{"formula": "ScAu2Sb", "sg": "P4/mmm", "xc": "DFT (r2SCAN)", "number of 3d electrons per scandium atom in filled states": 2.0, "occupied Sc 3d band center relative to the Fermi level [eV]": -2.44, "number of 5d electrons per gold atom in filled states": 9.7, "occupied Au 5d band center relative to the Fermi level [eV]": -4.66, "number of 5s electrons per antimony atom in filled states": 1.7, "occupied Sb 5s band center relative to the Fermi level [eV]": -9.83}
{"formula": "beta1-NiZn", "sg": "P4/mmm", "xc": "DFT (r2SCAN)", "number of 3d electrons per nickel atom in filled states": 9.1, "occupied Ni 3d band center relative to the Fermi level [eV]": -1.77, "number of 3d electrons per zinc atom in filled states": 10, "occupied Zn 3d band center relative to the Fermi level [eV]": -7.44}